Computed values

## IrSi [Pnma, orthorhombic], site-exchange disorder, degree of long-range order η = 0.76, 1 for perfect order, 0 for a random alloy
PBEsol results
remark: the lattice partly rebuilt itself on relaxing; a cell changed shape, which a film might not allow
minimum interatomic distance r_min for Ir-Ir pairs: 2.47 Å
smallest separation between any iridium atom and its nearest silicon neighbour: 2.26 Å
minimum interatomic distance r_min for Si-Si pairs: 2.31 Å

## B2H6/Ni(111), clean surface, adsorbed as the whole molecule, 1.20 per square nanometre
r²SCAN+rVV10 results
remark: at best metastable, as a reacted form is lower in r2SCAN+rVV10
adsorption-induced deformation energy of the surface: 0.08 eV
adsorbate contribution to the deformation energy: 1.38 eV
ΔE_int of the deformed adsorbate and slab: -2.53 eV
dispersion component of the adsorption energy from the nonlocal correlation functional: -0.31 eV

## H-terminated Ge(100)-(2×1) (one H per dimer atom), etch step (*Ge)2(*GeH)GeF + HF(g) + HF(g) → (*Ge)2GeF2 + *GeH2 + HF(g) (HF breaking the Ge-Ge dimer bond, with a second HF as the proton's relay), 1.28 nm² slab model
HSE06-D3(BJ)//r²SCAN+rVV10 with a ωB97M-V cluster correction results
remark: not checked against measurements
total adsorption energy of the two co-adsorbed reactants (negative for exothermic adsorption): -0.86 eV
ΔE (separated reactants → separated products): -0.65 eV
relative energy of the adsorbed product state (separated reactants = 0): -1.05 eV
desorption energy of the gas-phase product: 0.39 eV

## peroxide defect formed by hole self-trapping (charge state +2) in amorphous In-Ga-Zn-O (In:Ga:Zn = 2:1:1), on atoms within a few Å of an O site at the top of the valence band, originally bonded to Zn at 1.90 Å, Ga at 1.97 Å, In at 2.05 Å, Fermi level at the conduction band minimum, against the perfect film
HSE06 results
remark: a learned potential made the glass; not checked against measurements, and a related check on crystals missed; one site in one model
ΔEf (charge +2): 3.00 eV

## 4H-SiC, Cl_C defect, 4H polytype, charge +2, spin 1/2, on the hexagonal site of C, about Cs symmetry, nucleus: Si with 4 C at 1.89 to 1.91 Å and 1 Si at 2.63 Å, 2.63 Å from the atom with the most spin
r²SCAN on HSE06 geometries results
remark: rough, as it's sensitive to the k-mesh; the isotropic part lacks core polarization
²⁹Si isotropic hf coupling (Axx + Ayy + Azz)/3: 1.59 MHz
anisotropic part b of the silicon-29 hyperfine interaction (where A∥ = a + 2b): -1.13 MHz

## gaseous acnac, name: the neutral radical of the 4-methylamino-3-penten-2-onato ligand
ωB97X-D3(BJ) results
zero-point energy: 4.083 eV

## fluorinated m-HfO2(001) with 7.6 bridging F/nm², surface Hf atom (bonded to 4 O and 2 F, and to F of the adsorbate; 0.9 Å below the adsorbate-free surface's top heavy atom) beside reacted HF (split into F (on Hf) and H (on O)), θ = 0.95 nm⁻²
PBEsol ΔSCF on r²SCAN+rVV10 geometries results
remark: its lab check passed, but had no case like this; one of several forms of this termination; the surface is metastable, as it has a lower form; other products may be lower; less sure for a transition metal in a compound
binding energy offset of the hafnium 4f7/2 photoemission peak from the substrate's own peak: 0.47 eV

## c-BN, P_B defect, charge state 0, 1×10²⁰ defects per cm³
r²SCAN + T-matrix and Boltzmann transport results
remark: this method missed its lab check
average inverse relaxation time for phonon-defect scattering at 3 THz (mass term only): 0.062 ns⁻¹
average inverse relaxation time for phonon-defect scattering at 4 THz (mass term only): 0.21 ns⁻¹
average inverse relaxation time for phonon-defect scattering at 6 THz (mass term only): 1.4 ns⁻¹
average inverse relaxation time for phonon-defect scattering at 8 THz (mass term only): 6.9 ns⁻¹
average inverse relaxation time for phonon-defect scattering at 12 THz (mass term only): 110 ns⁻¹
average inverse relaxation time for phonon-defect scattering at 16 THz (mass term only): 84 ns⁻¹

## substitutional Re on the Ti site in amorphous TiN, average over sites
RPBE on r²SCAN geometries results
remark: not checked against measurements; a learned potential made the glass; sites were chosen for an easy hop of the host's atom
vacancy binding energy, Eb, with a neighbouring Ti vacancy (positive if attractive): 0.02 eV
Em (hop into adjacent Ti vacancy): 1.39 eV
activation energy offset from titanium self-diffusion by vacancy hopping (migration energy difference minus vacancy binding energy): 0.39 eV

## reaction C2H6* → 2 CH3* on Si-terminated C54-TiSi2(111)
RPBE//rev-vdW-DF2 results
remark: not checked against measurements
reaction energy relative to isolated adsorbed species, without coadsorbate interactions: 0.37 eV

## surface step MoBr4* + SiI3* → MoBr3* + SiBrI3* on the silicon-terminated (112) face of tetragonal MoSi2
r²SCAN+rVV10//rev-vdW-DF2 results
remark: this method puts whole depositions too far uphill
reaction energy relative to isolated adsorbed species, without coadsorbate interactions: -0.33 eV

## interstitial H in amorphous In-Ga-Zn oxide (In:Ga:Zn = 3:1:2), mean over O sites bonded to 1 In + 2 Ga + 1 Zn
r2SCAN results
remark: a learned potential made the glass; not checked against measurements
ΔE_site relative to the average oxygen site (charge +1): -0.02 eV

## K single atom on pristine 1H-phase NbS2 monolayer, free-standing
r²SCAN+rVV10 on rev-vdW-DF2 geometries results
remark: not checked against measurements; noisy, as this method makes the sheet falsely magnetic
penetration barrier through the sheet from the landing site: 8.14 eV

## OH-terminated amorphous SiO2 (4.1 OH nm⁻²), surface O atom (bonded to Si, and to Mo of the adsorbate; accepting an H bond from O; 0.6 Å below the adsorbate-free surface's top heavy atom) beside the adsorbed product of the step O-H* + O-Mo(NtBu)2(NMe2)* → (O)2Mo(NtBu)2* + HNMe2 (earlier: Mo(NtBu)2(NMe2)2 binds at O-H and loses NMe2 as HNMe2), θ = 0.69 nm⁻²
r²SCAN ΔSCF on r²SCAN+rVV10 geometries results
remark: its lab check passed, but had no case like this; one small patch, and a learned potential made the glass; the surface is metastable, as it has a lower form; the product may have lower forms
BE(O 1s) relative to E_vac of the surface prior to adsorption (single-line experimental calibration): 537.25 eV
binding energy offset of the oxygen 1s photoemission peak from the substrate's own peak: -0.96 eV
O 1s CLS in the initial-state approximation, relative to the substrate peak: -0.09 eV
O 1s core-level shift from the substrate line (final-state part only): -0.87 eV

## rutile TiO2 [P42/mnm], Ga on Ti's site, charge +1, spin 1, about Cs symmetry, nucleus: Ga with 6 O at 1.93 to 2.02 Å, part of the defect, 2.02 Å from the atom with the most spin
PBEsol on HSE06 geometries results
remark: the isotropic part lacks core polarization
isotropic hyperfine parameter a(⁶⁹Ga): -56.5 MHz
anisotropic part (A∥ − a_iso)/2 of the ⁶⁹Ga hyperfine interaction: -0.41 MHz

## gaseous SbH2Cl, name: chlorodihydridoantimony
CCSD(T)//ωB97X-D3(BJ) results
remark: not checked against measurements
vertical IE: 9.94 eV
IE_ad (rearranged cation structure): 9.16 eV
E(neutral) − E(anion) with both at the neutral equilibrium geometry: 0.09 eV
adiabatic electron affinity Eea: 0.89 eV
vertical detachment energy (VDE) of the anion: 1.87 eV